Calculated properties

undercoordinated Si atom with three O neighbours near the interface in model 3 of SiO2 on Si(001), 3.6 Å into the amorphous SiO2 from interface 2, total charge 0, reaction: Si• + H2 → Si-H + H
functional: HSE
remark: one path at one site in one model; this method missed its lab check
forward barrier: 0.46 eV
reverse barrier: 0.16 eV
reaction energy (final less initial state): 0.30 eV

N DB with two Si back bonds near the Si3N4/Al0.25Ga0.75N interfaces on the polar faces, 4.8 Å into the amorphous Si3N4 from interface 2, the N face, (000-1), of Al0.25Ga0.75N against Si3N4, total charge 0, reaction: N• + H2 → N-H + H
functional: r²SCAN+rVV10
remark: one path at one site in one model; not checked against measurements
forward barrier: 0.06 eV
reverse barrier: 0.42 eV
reaction energy (final less initial state): -0.36 eV